DFT results

NaSc(HPO4)2 [Cc, No. 9]
functional: r²SCAN
H–O nearest-neighbor distance: 0.97 angstrom
P–O nearest-neighbor distance: 1.51 angstrom
Sc–O nearest-neighbor distance: 2.00 angstrom
Na–O nearest-neighbor distance: 2.33 angstrom

Gd2ICl5 [Pm, No. 6]
functional: r2SCAN+rVV10
Gd–Cl nearest-neighbor distance: 2.74 angstrom
Gd–I nearest-neighbor distance: 3.13 angstrom

Na3ErBr6 [C2, No. 5]
functional: r2SCAN+rVV10
Er–Br nearest-neighbor distance: 2.77 angstrom
Na–Br nearest-neighbor distance: 2.91 angstrom

Mg3Ni9C2P [P-3m1]
functional: r²SCAN
Ni–C nearest-neighbor distance: 1.84 angstrom
Ni–P nearest-neighbor distance: 2.20 angstrom
Mg–Ni nearest-neighbor distance: 2.59 angstrom

InCrMo2O8 [P-3m1]
functional: r2SCAN+U
Mo–O nearest-neighbor distance: 1.72 angstrom
Cr–O nearest-neighbor distance: 1.96 angstrom
In–O nearest-neighbor distance: 2.90 angstrom

BaAg2AuIn [Imm2, No. 44]
functional: r²SCAN
Ag–Au nearest-neighbor distance: 2.78 angstrom
shortest Ag–Ag bond length: 2.81 angstrom
Au–In nearest-neighbor distance: 2.84 angstrom
Ba–Au nearest-neighbor distance: 3.46 angstrom

MgNi2IrC [P4/mmm, No. 123]
functional: r²SCAN
Ni–C nearest-neighbor distance: 1.93 angstrom
Ir–C nearest-neighbor distance: 1.98 angstrom
Mg–Ir nearest-neighbor distance: 2.73 angstrom

Mn2Pd8Te [C2/m, No. 12]
functional: r²SCAN
Mn–Pd nearest-neighbor distance: 2.62 angstrom
shortest Pd–Pd bond length: 2.68 angstrom
Pd–Te nearest-neighbor distance: 2.69 angstrom

Fr3IBr2 [P-3m1, No. 164]
functional: r2SCAN+rVV10
Fr–Br nearest-neighbor distance: 3.70 angstrom
Fr–I nearest-neighbor distance: 3.88 angstrom

Ir2HfGa [P4/mmm, No. 123]
functional: r²SCAN
Ir–Ga nearest-neighbor distance: 2.75 angstrom
Ir–Hf nearest-neighbor distance: 2.75 angstrom

Ba2ScPaO6 [Fm-3m, No. 225]
functional: r²SCAN
Sc–O nearest-neighbor distance: 2.11 angstrom
Pa–O nearest-neighbor distance: 2.17 angstrom
Ba–O nearest-neighbor distance: 3.03 angstrom

Fr2PuBr6 [P-3m1, No. 164]
functional: r2SCAN+rVV10
Pu–Br nearest-neighbor distance: 2.75 angstrom
Fr–Br nearest-neighbor distance: 3.88 angstrom

CoPd2Cu [R-3m, No. 166]
functional: r²SCAN
Co–Pd nearest-neighbor distance: 2.62 angstrom
Pd–Cu nearest-neighbor distance: 2.64 angstrom

Mg3AgGa4 [Immm]
functional: r²SCAN
Ag–Ga nearest-neighbor distance: 2.62 angstrom
Mg–Ga nearest-neighbor distance: 2.82 angstrom

KTmS2 [R-3m, No. 166]
functional: r²SCAN
Tm–S nearest-neighbor distance: 2.72 angstrom
K–S nearest-neighbor distance: 3.17 angstrom

Cd2(HF2)(PF6)F2 [P-1, No. 2]
functional: r²SCAN
H–F nearest-neighbor distance: 1.13 angstrom
P–F nearest-neighbor distance: 1.60 angstrom
Cd–F nearest-neighbor distance: 2.25 angstrom